Relaxed structures from a DFT study of Er on Mg's site in MgZnSe2 (P-4m2)

They can include metastable forms and reference structures, such as a clean host or a free molecule. Learned potentials proposed many of the starting structures, and made any amorphous part.

A periodic cell (ErMg11Se24Zn12, charge -1), relaxed in HSE06 with forces of up to 0.18 eV/Å left:
48
Lattice="-4.0806 -8.1612 -5.8158 4.0806 -8.1612 5.8158 -8.1612 4.0806 5.8158" pbc="T T T"
Zn -6.257 -7.233 -3.715
Se -6.162 -4.157 -1.591
Se -2.005 -12.28 -1.452
Se -2.003 -8.12 -1.495
Se -2.045 -4.009 -1.452
Se -6.126 -8.157 -1.381
Mg -8.108 -4.016 -0.051
Mg -4.208 -4.031 -0.054
Mg -4.098 -12.175 0.033
Mg -8.184 -8.094 0.031
Mg -4.048 -8.105 0.03
Er -0.266 0 0.195
Se -0.104 -10.202 1.492
Se -4.048 -10.133 1.545
Se -4.037 -6.05 1.519
Se -0.027 -6.112 1.517
Se -8.128 -6.045 1.541
Se -8.095 -2.004 1.531
Se -4.098 -2.029 1.524
Se 0.176 -14.113 1.637
Se 0.109 -2.215 1.677
Zn 1.947 -10.28 2.79
Zn -6.097 -10.14 2.89
Zn -6.064 -6.058 2.897
Zn -6.084 -2.01 2.921
Zn -2.065 -1.925 2.915
Zn -10.066 -6.128 3.028
Zn -2.04 -6.102 2.974
Zn -10.06 -1.957 2.962
Zn -2.065 -10.23 3.057
Se 1.936 -8.187 4.076
Se -6.069 -8.1 4.277
Se -6.103 -4.041 4.33
Se -2.032 -4.03 4.292
Se -6.128 0.052 4.304
Se -6.186 -12.137 4.352
Se -1.954 -8.127 4.351
Mg -8.081 -8.15 5.819
Mg -4.017 -8.14 5.805
Mg -8.14 -4.078 5.844
Mg -4.046 -4.045 5.825
Mg -8.149 -0.029 5.811
Mg 0.145 -8.057 5.918
Se -4.148 -6.104 7.314
Se -4.077 -1.993 7.336
Se -0.222 -5.987 7.373
Zn -6.132 -1.982 8.666
Zn -2.17 -6.021 8.773

A periodic cell (ErMg11Se24Zn12, net moment 1 μB), relaxed in HSE06:
48
Lattice="-4.0806 -8.1612 -5.8158 4.0806 -8.1612 5.8158 -8.1612 4.0806 5.8158" pbc="T T T"
Zn -6.173 -6.172 -2.983
Se -2.025 -12.301 -1.508
Se -6.103 -8.155 -1.524
Se -2.027 -8.16 -1.519
Se -6.172 -4.116 -1.545
Se -2.039 -4.03 -1.494
Mg -4.07 -8.161 0.002
Mg -8.222 -4.077 -0.043
Mg -4.129 -4.094 -0.025
Er -0.323 0.003 0.231
Se -4.073 -10.2 1.512
Se -0.065 -10.218 1.469
Se -8.14 -6.111 1.495
Se -4.059 -6.122 1.51
Se -0.042 -6.124 1.477
Se -4.109 -2.061 1.494
Se -8.147 -2.045 1.491
Se 0.091 -14.095 1.652
Se 0.083 -2.227 1.654
Zn -6.128 -10.21 2.865
Zn -2.053 -10.204 2.934
Zn -6.097 -6.112 2.878
Zn -2.042 -6.139 2.933
Zn -6.121 -2.056 2.884
Zn -2.09 -2.005 2.872
Zn -10.078 -6.153 2.983
Zn -10.077 -1.999 2.976
Se 1.956 -8.187 4.027
Se -6.093 -8.167 4.25
Se -6.264 -12.215 4.323
Se -1.951 -8.172 4.323
Se -6.129 -4.088 4.284
Se -2.05 -4.067 4.269
Se -6.115 0.01 4.256
Mg -4.038 -8.185 5.757
Mg -8.123 -8.135 5.76
Mg -8.153 -4.088 5.81
Mg -4.08 -4.091 5.785
Mg -0.023 -4.067 5.796
Mg -8.134 -0.04 5.772
Mg -4.078 0.018 5.779
Mg 0.168 -8.141 5.859
Se -4.092 -6.15 7.268
Se -0.073 -6.08 7.331
Se -4.072 -2.03 7.275
Zn -6.151 -6.208 8.576
Zn -6.134 -1.993 8.598
Zn -2.095 -6.083 8.704

A periodic cell (ErMg11Se24Zn12, charge -3), relaxed in HSE06 with forces of up to 0.13 eV/Å left:
48
Lattice="-4.0806 -8.1612 -5.8158 4.0806 -8.1612 5.8158 -8.1612 4.0806 5.8158" pbc="T T T"
Zn -6.252 -6.083 -2.696
Se -2.086 -12.097 -1.627
Se -1.994 -4.202 -1.609
Se -6.078 -8.207 -1.44
Se -1.985 -8.135 -1.352
Se -6.17 -4.011 -1.387
Mg -3.975 -4.078 -0.097
Mg -0.064 -4.131 -0.042
Mg -3.928 -12.18 0.051
Mg -4.01 -8.269 0.111
Mg -8.12 -8.17 0.067
Mg -8.286 -4.064 0.129
Se 0.049 -10.315 1.464
Se -7.988 -6.154 1.546
Se -3.985 -6.084 1.475
Se 0.05 -6.125 1.534
Se -4.029 -2.079 1.539
Se -0.133 -2.118 1.495
Se -7.979 -1.932 1.499
Se -4.137 -10.24 1.627
Se -0.15 -14.014 1.809
Zn -10.192 -5.215 2.196
Zn -10.171 -2.77 2.302
Zn -2.034 -10.268 2.793
Zn 2.022 -10.335 2.93
Zn -1.975 -6.124 2.898
Zn -5.96 -6.001 2.926
Zn 2.067 -6.042 3.045
Zn -2.046 -2.102 3.002
Zn -6.034 -2.004 2.955
Zn -7.252 -10.126 3.799
Se -5.914 -12.411 4.102
Se 2.062 -8.235 4.247
Se -1.949 -8.195 4.251
Se -6.005 -7.942 4.316
Se -6.068 -4.011 4.345
Se -1.988 -4.136 4.387
Se -6.079 -0.015 4.368
Mg -8.201 -8.326 5.638
Mg 0.073 -8.229 5.788
Mg -3.991 -8.114 5.753
Er -7.925 -11.986 5.871
Mg -8.108 -4.124 5.887
Mg -4.039 -4.105 5.881
Se 0.063 -6.192 7.291
Se -4.158 -2.053 7.297
Se -4.059 -6.153 7.355
Zn -1.985 -6.269 8.653

A periodic cell (ErMg11Se24Zn12, charge -2, net moment 1 μB), relaxed in HSE06 with forces of up to 0.14 eV/Å left:
48
Lattice="-4.0806 -8.1612 -5.8158 4.0806 -8.1612 5.8158 -8.1612 4.0806 5.8158" pbc="T T T"
Zn -6.225 -7.214 -3.737
Zn -1.909 -10.213 -2.684
Se -6.168 -4.138 -1.583
Se -2.003 -8.092 -1.46
Se -2.008 -12.333 -1.423
Se -6.135 -8.129 -1.383
Se -2.041 -3.986 -1.421
Mg -4.104 -12.176 0.025
Mg -8.187 -8.087 0.037
Mg -4.056 -8.096 0.028
Mg 0.004 -4.053 0.04
Mg -8.111 -4.024 -0.028
Mg -4.208 -4.03 -0.05
Mg 0.006 -8.152 0.052
Se -0.114 -10.238 1.463
Se -4.064 -10.129 1.548
Se -0.007 -6.093 1.524
Se -4.052 -6.047 1.541
Se -8.109 -2 1.538
Se -4.121 -2.029 1.534
Se -8.144 -6.051 1.557
Se 0.219 -14.19 1.653
Se 0.154 -2.134 1.669
Zn 1.941 -10.334 2.773
Zn -6.112 -10.144 2.901
Zn -6.087 -6.063 2.91
Zn -6.105 -2.01 2.935
Zn -2.03 -1.858 2.852
Zn -2.059 -10.22 3.042
Zn -2.025 -6.08 2.968
Zn -10.057 -1.947 3.035
Se 1.838 -8.255 4.007
Se -6.091 -8.106 4.295
Se -1.956 -8.115 4.345
Se -6.116 -4.043 4.346
Se -2.029 -3.991 4.264
Se -6.145 0.05 4.323
Se -6.177 -12.143 4.356
Mg -8.109 -8.236 5.848
Mg -4.022 -8.153 5.795
Mg -4.033 -4.043 5.807
Er 3.735 -8.16 5.888
Mg 0.148 -8.048 5.933
Se -4.145 -6.11 7.291
Se -4.076 -1.998 7.325
Se -0.237 -5.979 7.384
Zn -6.113 -2.016 8.72
Zn -2.184 -6.027 8.785

A periodic cell (ErMg11Se24Zn12, charge +1), relaxed in DD-RSH-CAM:
48
Lattice="-4.0806 -8.1612 -5.8158 4.0806 -8.1612 5.8158 -8.1612 4.0806 5.8158" pbc="T T T"
Zn -6.18 -6.105 -2.852
Se -2.042 -12.259 -1.499
Se -6.117 -8.163 -1.512
Se -2.039 -8.162 -1.513
Se -6.106 -4.061 -1.506
Se -2.037 -4.066 -1.493
Mg -4.077 -8.151 -0.004
Er -12.229 -4.084 0.009
Mg -8.101 -4.075 0.026
Mg -4.079 -4.088 0.009
Se -4.065 -10.195 1.485
Se -0.02 -10.187 1.5
Se -8.154 -6.126 1.503
Se -4.082 -6.123 1.504
Se -0.021 -6.136 1.504
Se -8.157 -2.03 1.507
Se -4.083 -2.042 1.503
Se 0.003 -14.165 1.597
Se 0 -2.162 1.602
Zn -6.101 -10.135 2.842
Zn -2.05 -10.193 2.906
Zn -6.111 -6.116 2.903
Zn -2.056 -6.12 2.905
Zn -6.116 -2.048 2.905
Zn -10.132 -6.135 2.955
Zn -2.11 -2.066 2.967
Zn -10.133 -2.026 2.961
Se -6.002 -12.243 4.213
Se 1.938 -8.162 4.219
Se -6.122 -8.158 4.3
Se -2.063 -8.159 4.291
Se -6.124 -4.081 4.296
Se -2.053 -4.102 4.321
Se -6.111 -0.004 4.3
Mg -4.085 -8.16 5.805
Mg -0.063 -8.172 5.816
Mg -8.157 -8.106 5.792
Mg -8.155 -4.08 5.804
Mg -4.096 -4.085 5.808
Mg -0.012 -4.074 5.81
Mg -8.149 -0.057 5.794
Mg -4.074 -0.001 5.81
Se -4.086 -6.123 7.316
Se 0.017 -6.126 7.3
Se -4.08 -2.043 7.314
Zn -6.139 -6.181 8.662
Zn -2.028 -6.186 8.659
Zn -6.134 -1.983 8.657

A periodic cell (ErMg11Se24Zn12, net moment 1 μB), relaxed in DD-RSH-CAM with forces of up to 0.25 eV/Å left:
48
Lattice="-4.0806 -8.1612 -5.8158 4.0806 -8.1612 5.8158 -8.1612 4.0806 5.8158" pbc="T T T"
Zn -6.176 -6.191 -2.999
Se -2.016 -12.301 -1.464
Se -6.092 -8.152 -1.486
Se -2.008 -8.158 -1.491
Se -6.18 -4.123 -1.528
Se -2.029 -4.02 -1.454
Mg -4.099 -12.204 0.003
Mg -8.149 -8.138 -0.024
Mg -4.058 -8.149 0.014
Mg -8.22 -4.069 -0.027
Mg -4.138 -4.079 -0.024
Er -0.333 0.031 0.255
Se -4.08 -10.178 1.52
Se -0.07 -10.196 1.481
Se -8.13 -6.104 1.493
Se -4.046 -6.105 1.5
Se -0.024 -6.117 1.479
Se -8.129 -2.037 1.495
Se -4.089 -2.047 1.482
Se 0.116 -14.045 1.676
Se 0.097 -2.235 1.667
Zn -6.131 -10.191 2.894
Zn -6.08 -6.096 2.885
Zn -2.03 -6.128 2.938
Zn -6.095 -2.037 2.892
Zn -2.077 -2.005 2.898
Zn -2.063 -10.197 2.962
Zn -10.058 -6.158 3.007
Zn -10.051 -1.989 3.005
Se 1.932 -8.175 4.081
Se -6.084 -8.143 4.279
Se -6.11 -4.071 4.304
Se -2.043 -4.061 4.301
Se -6.106 0.024 4.285
Se -6.264 -12.19 4.371
Se -1.963 -8.155 4.357
Mg -4.04 -8.166 5.787
Mg -8.107 -8.108 5.781
Mg -8.129 -4.077 5.823
Mg -4.07 -4.081 5.803
Mg -8.121 -0.034 5.789
Mg 0.139 -8.098 5.893
Se -4.107 -6.132 7.283
Se -0.109 -6.039 7.348
Se -4.066 -2.02 7.279
Zn -6.164 -6.196 8.611
Zn -6.121 -1.99 8.624
Zn -2.124 -6.057 8.746

A periodic cell (ErMg11Se24Zn12, charge -1), relaxed in DD-RSH-CAM:
48
Lattice="-4.0806 -8.1612 -5.8158 4.0806 -8.1612 5.8158 -8.1612 4.0806 5.8158" pbc="T T T"
Zn -6.252 -7.175 -3.669
Se -6.156 -4.18 -1.591
Se -2.008 -8.118 -1.482
Se -2.006 -12.283 -1.437
Se -6.126 -8.158 -1.357
Se -2.044 -4.007 -1.435
Mg -8.095 -4.022 -0.054
Mg -4.208 -4.042 -0.055
Mg -4.103 -12.167 0.027
Mg -8.185 -8.092 0.036
Mg -4.048 -8.098 0.033
Er -0.28 -0.004 0.208
Se -0.108 -10.197 1.475
Se -4.043 -10.129 1.529
Se -4.033 -6.051 1.514
Se -0.031 -6.117 1.503
Se -8.131 -6.043 1.528
Se -8.099 -2.007 1.511
Se -4.111 -2.041 1.506
Se 0.172 -14.088 1.637
Se 0.116 -2.234 1.675
Zn 1.945 -10.29 2.782
Zn -6.094 -10.142 2.884
Zn -6.065 -6.058 2.895
Zn -6.092 -2.014 2.92
Zn -2.07 -1.913 2.9
Zn -10.064 -6.13 3.034
Zn -2.037 -6.104 2.98
Zn -10.059 -1.954 2.969
Zn -2.062 -10.239 3.054
Se 1.918 -8.19 4.063
Se -6.066 -8.102 4.287
Se -6.104 -4.043 4.345
Se -2.035 -4.017 4.296
Se -6.127 0.052 4.316
Se -6.176 -12.14 4.364
Se -1.946 -8.137 4.368
Mg -8.081 -8.14 5.816
Mg -4.015 -8.142 5.802
Mg -8.142 -4.077 5.841
Mg -4.044 -4.046 5.823
Mg -8.147 -0.035 5.813
Mg 0.16 -8.068 5.928
Se -4.145 -6.106 7.299
Se -0.225 -5.982 7.345
Se -4.076 -1.994 7.322
Zn -6.135 -1.977 8.659
Zn -2.165 -6.025 8.771

A periodic cell (ErMg11Se24Zn12, charge -2, net moment 1 μB), relaxed in DD-RSH-CAM with forces of up to 0.11 eV/Å left:
48
Lattice="-4.0806 -8.1612 -5.8158 4.0806 -8.1612 5.8158 -8.1612 4.0806 5.8158" pbc="T T T"
Zn -6.227 -7.109 -3.738
Zn -2 -10.078 -2.838
Se -6.138 -4.149 -1.567
Se -2.143 -12.113 -1.495
Se -6.129 -8.13 -1.408
Se -1.972 -8.098 -1.391
Se -1.995 -4.043 -1.362
Mg -4.178 -12.11 0.011
Mg -8.162 -8.105 0.039
Mg -4.075 -8.094 0.035
Mg -8.061 -4.038 -0.014
Mg -4.184 -4.038 -0.038
Mg 0.05 -4.07 0.112
Mg 0.044 -8.162 0.151
Se -0.133 -10.347 1.375
Se -8.136 -6.058 1.55
Se -4.044 -6.053 1.537
Se -8.09 -2.015 1.541
Se -4.126 -2.025 1.518
Se 0.082 -1.985 1.533
Se -4.068 -10.109 1.556
Se 0.094 -6.093 1.606
Se 0.206 -14.091 1.779
Zn 1.885 -10.474 2.718
Zn -2.043 -1.873 2.837
Zn -6.12 -10.161 2.926
Zn -6.079 -6.081 2.938
Zn -2.021 -10.239 3.011
Zn -1.988 -6.108 2.962
Zn -6.087 -2.025 2.963
Zn -10.013 -1.982 3.062
Se 1.759 -8.388 3.973
Se -2.077 -3.994 4.247
Se -6.103 -8.123 4.325
Se -6.098 -12.189 4.362
Se -1.956 -8.144 4.356
Se -6.128 -4.058 4.379
Se -6.129 0.04 4.351
Mg -8.235 -8.394 5.705
Mg -4.024 -8.171 5.792
Er 3.727 -7.888 5.757
Mg -4.045 -4.069 5.825
Mg 0.172 -8.047 5.939
Se -4.166 -6.144 7.296
Se -0.284 -5.942 7.315
Se -4.06 -2.014 7.317
Zn -2.186 -6.059 8.772
Zn -5.952 -2.023 8.941

A periodic cell (ErMg11Se24Zn12, charge -3), relaxed in DD-RSH-CAM:
48
Lattice="-4.0806 -8.1612 -5.8158 4.0806 -8.1612 5.8158 -8.1612 4.0806 5.8158" pbc="T T T"
Zn -6.262 -6.075 -2.689
Se -2.098 -12.057 -1.622
Se -1.991 -4.22 -1.601
Se -6.076 -8.209 -1.437
Se -6.176 -4.009 -1.361
Se -1.984 -8.144 -1.317
Mg -3.976 -4.082 -0.098
Mg -3.94 -12.172 0.049
Mg -0.06 -4.149 -0.041
Mg -4.021 -8.269 0.116
Mg -8.115 -8.171 0.056
Mg -8.292 -4.053 0.144
Se 0.025 -10.323 1.445
Se -7.982 -6.158 1.526
Se -3.982 -6.084 1.463
Se 0.065 -6.135 1.535
Se -4.021 -2.085 1.528
Se -0.139 -2.125 1.465
Se -7.978 -1.92 1.493
Se -4.161 -10.24 1.622
Se -0.161 -14 1.807
Zn -10.194 -5.25 2.244
Zn -10.171 -2.736 2.356
Zn -2.051 -10.272 2.803
Zn 2.008 -10.352 2.913
Zn -1.971 -6.123 2.897
Zn -5.961 -6.005 2.916
Zn -2.037 -2.108 3
Zn -6.032 -2 2.954
Zn 2.087 -6.028 3.059
Zn -7.187 -10.124 3.745
Se -5.895 -12.413 4.11
Se 2.036 -8.248 4.245
Se -1.948 -8.192 4.258
Se -5.995 -7.94 4.333
Se -6.067 -4.012 4.348
Se -1.994 -4.141 4.399
Se -6.078 -0.007 4.378
Mg -8.209 -8.342 5.622
Mg 0.06 -8.235 5.792
Mg -3.982 -8.11 5.755
Er -7.92 -11.959 5.869
Mg -8.097 -4.129 5.894
Mg -4.042 -4.107 5.874
Se 0.067 -6.19 7.269
Se -4.06 -6.148 7.343
Se -4.154 -2.053 7.271
Zn -1.98 -6.266 8.643

A periodic cell (ErMg11Se24Zn12, net moment 1 μB), relaxed in DD-RSH-CAM with forces of up to 0.11 eV/Å left:
48
Lattice="-4.0806 -8.1612 -5.8158 4.0806 -8.1612 5.8158 -8.1612 4.0806 5.8158" pbc="T T T"
Zn -6.18 -6.189 -2.998
Se -2.026 -12.306 -1.492
Se -6.103 -8.153 -1.504
Se -2.032 -8.161 -1.504
Se -6.173 -4.123 -1.542
Se -2.041 -4.03 -1.48
Mg -4.073 -8.161 0.007
Mg -8.216 -4.079 -0.048
Mg -4.137 -4.103 -0.029
Er -0.336 -0.004 0.231
Se -4.074 -10.199 1.506
Se -0.06 -10.216 1.456
Se -8.138 -6.111 1.483
Se -4.054 -6.124 1.499
Se -0.043 -6.128 1.467
Se -4.122 -2.077 1.478
Se -8.148 -2.044 1.474
Se 0.095 -14.076 1.64
Se 0.089 -2.253 1.651
Zn -6.13 -10.213 2.87
Zn -2.051 -10.203 2.941
Zn -6.093 -6.11 2.877
Zn -2.041 -6.139 2.944
Zn -6.125 -2.058 2.885
Zn -2.096 -1.988 2.86
Zn -10.072 -6.157 2.988
Zn -10.073 -1.999 2.98
Se 1.942 -8.182 4.031
Se -6.264 -12.217 4.34
Se -6.082 -8.163 4.262
Se -1.931 -8.174 4.343
Se -6.133 -4.088 4.298
Se -2.052 -4.058 4.278
Se -6.11 0.007 4.268
Mg -8.116 -8.127 5.75
Mg -4.025 -8.184 5.752
Mg -8.155 -4.088 5.809
Mg -4.08 -4.088 5.778
Mg -0.029 -4.055 5.79
Mg -8.129 -0.05 5.767
Mg -4.077 0.019 5.782
Mg 0.185 -8.141 5.885
Se -4.094 -6.147 7.248
Se -0.092 -6.058 7.318
Se -4.07 -2.03 7.256
Zn -6.15 -6.207 8.576
Zn -6.131 -1.99 8.591
Zn -2.105 -6.079 8.712
